Calculated properties

| Compound | Space group | Case | Functional | Remark | Result | experiment |
|---|---|---|---|---|---|---|
| TiSSe | P3m1 | two-dimensional structure, 1L | vdW-DF2 | doubtful | E_vac − E_F 5.6 eV | - |
| ordered Mg0.8Zn0.2O | I4/m | (110) facet, slab thickness = 14.2 Å | PBEsol | - | theoretical minimum direct band gap 2.858 eV | - |
| ordered SnSi1.5Ge1.5C | R3m | - | PBEsol | - | atomic volume 19 Å^3/atom | - |
| ordered Sb0.5As1.5In | P-6m2 | neutral Sb_As center (next to 3 In and 3 Sb), 24 atoms per supercell | LDA | - | DOS within ~0.4 eV of E_F 0.403 states/eV per atom | - |
| ordered NiGe0.5Si0.5 | P21/m | (010) facet, slab thickness = 5.1 Å | PBE | - | DOS within ~0.2 eV of E_F 0.504 states/eV per atom | - |
| CoPdNiSi6 | Imm2 | - | MACE-MPA-0 (machine-learned potential) | without LO-TO splitting | top zone-centre optical mode 355 cm-1 | - |
| α-quartz GeO2 | P3121 | (0001) facet, slab thickness = 9.6 Å | PBE+D3(BJ) | - | VBM depth below vacuum 8.2 eV | - |
| NiCoO2 | R-3m | (11-20) facet, slab thickness = 4.2 Å | PBE | - | E_vac − E_F 4.5 eV | - |
| Lu2YN3 | Immm | neutral Y_Lu center, 30-atom simulation cell, with respect to the elemental phases | AM05 | doubtful: it includes the strain energy of another functional's geometry | energy of formation 0.3 eV | - |
| GaPO4 | I-4 | - | PBEsol | - | length of lattice vector a 4.934 Å; lattice parameter c 7.428 Å | - |
| 1T-TiSe2 | - | - | rev-vdW-DF2 | - | DOS within ~0.2 eV of E_F 0.339 states/eV per atom; mean Fermi velocity ⟨v_F⟩ 3.748 10⁵ m/s | - |
| Hf5S2Se8 | P3m1 | Sb substituting for Se (site 2 of 8), 4.17% Sb | PBE+D3(BJ) | - | length of lattice vector a 3.690 Å; lattice parameter c 30.11 Å; average nearest-neighbor distance at the 3-coordinate dopant site 2.880 Å; relative change in mean atomic volume -0.460 % | - |
| VHf2NbO8 | I-4 | - | r2SCAN | - | atomic volume 11 Å^3/atom | - |
| Ge4Bi3SbTe10 | Pm | - | PBEsol | doubtful: the k-mesh, or the interpolation on it, may be too coarse | mixing energy relative to Ge2Sb2Te5 and Ge2Bi2Te5 in the Cm structure 1.325 meV atom⁻¹ | - |
| NbMo3S8 | P-6m2 | neutral V_S center (site 3 of 4), 36 atoms per supercell | PBE+D3(BJ) | - | DOS within ~0.4 eV of E_F 0.235 states/eV per atom | - |
| CoB | Pnma | (001) facet, slab thickness = 3.9 Å | PBE | doubtful: it includes the strain energy of another functional's geometry | surface energy per unit area 3.2 J/m2 | - |
| PbCd2S3 | Imm2 | (100) facet, slab thickness = 8.4 Å | PBEsol | - | surface energy per unit area 0.3 J/m2 | - |
| CdHg3Zn2Te6 | P3m1 | neutral V_Zn center (site 2 of 2), 36-atom simulation cell, with respect to the elemental phases | PBEsol | - | energy of formation 2.0 eV | - |
| ordered LiSe0.25S0.75 | P3m1 | - | r2SCAN | - | atomic volume 17 Å^3/atom | - |
| ordered Ge0.5Si0.5O2 | Pmn21 | (100) facet, slab thickness = 7.0 Å | HSE06@PBE | - | theoretical energy band gap 2.9 eV | - |
| rock salt NaBr | Fm-3m | - | PBEsol | - | length of lattice vector a 5.934 Å; mass density 3.271 g/cm3; mean distance to the closest neighbouring atom 2.967 Å; closest atom–atom distance 2.967 Å | a = 5.96 Å (rock-salt (B1), 298 K), density = 3.203 g/cm³ (cubic, 298 K) |
| ordered Ge0.375Si0.625 | P3m1 | - | HSE06@PBE | - | theoretical largest gap near E_F 0.808 eV; theoretical HOMO-LUMO gap 0.808 eV | - |
| SnSSe | C2/m | - | PBE+D3(BJ) | - | length of lattice vector a 13.48 Å; b 3.758 Å; lattice parameter c 6.490 Å; mass density 5.251 g/cm3; mean distance to the closest neighbouring atom 2.636 Å; conventional-cell β 117.9 deg | - |
| chalcopyrite CaGeN2 | - | B_Ge center, 1/8 substitution | PBE | - | cell spin magnetic moment 0.924 μ_B; largest single-site spin moment (m_max) 0.145 μ_B | - |
| TaTiO4 | Cmmm | (010) surface, 3.4 Å film | PBE | - | VBM depth below vacuum 5.5 eV | - |
| Cu2PdSn | P21/m | (010) facet, slab thickness = 8.8 Å | r2SCAN | - | E_vac − E_F 4.7 eV | - |
| In3GaSe3S | P3m1 | neutral In-on-Se antisite (site 3 of 3), 32-atom cell | r2SCAN+D3(BJ) | - | average outward movement of the atoms coordinating the defect site -0.069 Å; maximum host-atom displacement 0.086 Å | - |
| Mg6SiSnGe | Imm2 | - | PBEsol | - | average bond length from Sn to its 8 closest atoms 2.871 Å | - |
| B2AlAsSb2 | P3m1 | neutral As_i center, 24 atoms per supercell | PBEsol | - | maximum host-atom displacement 1.553 Å | - |
| IrO2 | P42/mnm | (100) surface, 11.4 Å film | LDA | - | DOS within ~0.2 eV of E_F 0.826 states/eV per atom | - |
| ZrNbSi2 | R-3m | - | PBE | - | DOS within ~0.2 eV of E_F 0.573 states/eV per atom; mean Fermi velocity ⟨v_F⟩ 3.743 10⁵ m/s | - |
| ordered In0.5Al0.5P0.5As0.5 | R3m | - | PBEsol | - | length of lattice vector a 4.087 Å; lattice parameter c 19.96 Å | - |